Cu$_2$O(100) model of Cu native oxide with 5.6 bridging OH nm⁻² compared with amorphous SiO$_2$ with 4.1 OH nm⁻², initial uptake of WF6 with no inhibitor, under 10 Pa of precursor by transition-state theory on rev-vdW-DF2//r2SCAN+rVV10 (no better than guessing on published processes) (remark: this method missed its lab check on sticking probabilities; first steps on ideal surfaces, not a film's selectivity; one patch of a glass that a learned potential made; the slab has a lower form; this approach missed its lab check on selectivity) -> log₁₀(r(oxidised Cu)/r(SiO$_2$)), T = 250 °C 1.8, log₁₀(r(oxidised Cu)/r(SiO$_2$)), T = 400 °C 1.7, log₁₀(r(oxidised Cu)/r(SiO$_2$)), T = 550 °C 1.6
4H-CSi, Si-on-C antisite paired with a C vacancy defect, 4H polytype, charge -1, spin 1/2, on the quasi-cubic site of C and the quasi-cubic site of C, about C1 symmetry, nucleus: Si with 3 C at 1.90 to 1.96 Å, 2.89 Å from the atom with the most spin by HSE06 -> spin-up minus spin-down electron count in the atom's Voronoi cell 0.193 electrons, atomic s spin population ρ$_s$ (PAW sphere) 0.033 electrons, PAW-sphere p spin population of the atom 0.060 electrons, d-projected spin magnetization within the atom's PAW sphere 0.003 electrons